First-principles data

r2SCAN+rVV10 run on Pca2_1 HfO₂ (110) slab in vacuum (8 cation layers), polar axis c, with 2 H2O taken up on each face per 36 Å² cell (remark: not checked against measurements) finished: layer-averaged cation Bader charge (cation layer 1 from the surface, mean of top and bottom) = 2.66 e, layer-averaged cation Bader charge (cation layer 2 from the surface, mean of top and bottom) = 2.66 e, layer-averaged cation Bader charge (cation layer 3 from the surface, mean of top and bottom) = 2.66 e, layer-averaged cation Bader charge (cation layer 4 from the surface, mean of top and bottom) = 2.66 e
r2SCAN+rVV10 run on 4-cation-layer unsupported (101) slab of anatase TiO₂ (space group I41/amd), 2×1 cell, with 1 NH3 taken up on each face per 39 Å² cell (remark: not checked against measurements; sensitive to the arrangement of H) finished: average cation Bader charge in cation layer 1 (counted from the surface with the higher vacuum level) = 2.31 e, average cation Bader charge in cation layer 2 (counted from the surface with the higher vacuum level) = 2.35 e, average cation Bader charge in cation layer 3 (counted from the surface with the higher vacuum level) = 2.36 e, average cation Bader charge in cation layer 4 (counted from the surface with the higher vacuum level) = 2.31 e
r2SCAN+rVV10 run on Pca2_1 Hf₀.₅Zr₀.₅O₂ (010) slab in vacuum (6 cation layers), polar axis c, Hf and Zr in alternate planes, with 1 × (O replaced by 2 F) on each face per 27 Å² cell (remark: not checked against measurements) finished: layer-averaged cation Bader charge (cation layer 1 from the surface, mean of top and bottom) = 2.67 e, layer-averaged cation Bader charge (cation layer 2 from the surface, mean of top and bottom) = 2.66 e, layer-averaged cation Bader charge (cation layer 3 from the surface, mean of top and bottom) = 2.67 e
r2SCAN+rVV10 run on unsupported (100) nanosheet of 8 cation layers taken from cubic rock-salt MgO (Fm-3m), 2×2 cell, with 1 × (O replaced by 2 F) on each face per 35 Å² cell (remark: not checked against measurements) finished: layer-averaged cation Bader charge (cation layer 1 from the surface, mean of top and bottom) = 1.69 e, layer-averaged cation Bader charge (cation layer 2 from the surface, mean of top and bottom) = 1.67 e, layer-averaged cation Bader charge (cation layer 3 from the surface, mean of top and bottom) = 1.67 e, layer-averaged cation Bader charge (cation layer 4 from the surface, mean of top and bottom) = 1.67 e
r2SCAN+rVV10 run on free-standing ZrO₂ slab (parent phase: monoclinic P21/c, orientation: (110), cation layers: 8), with 2 H2O taken up on each face per 39 Å² cell (remark: not checked against measurements) finished: layer-averaged cation Bader charge (cation layer 1 from the surface, mean of top and bottom) = 2.66 e, layer-averaged cation Bader charge (cation layer 2 from the surface, mean of top and bottom) = 2.68 e, layer-averaged cation Bader charge (cation layer 3 from the surface, mean of top and bottom) = 2.67 e, layer-averaged cation Bader charge (cation layer 4 from the surface, mean of top and bottom) = 2.67 e